Calculated properties

[Pd(NO3)2(H2O)2](aq), square planar, singlet, ligand bound by 2 O; ligand, in any protonation state: nitrate by ωB97M-V/SMD//B3LYP-D4 with no outer waters -> IAO charge on Pd 1.05 e, average net charge per NO3 ligand from IAO population analysis -0.69 e, ⟨q_IAO⟩ of the H₂O ligands 0.17 e, q_IAO(most positive H) 0.448 e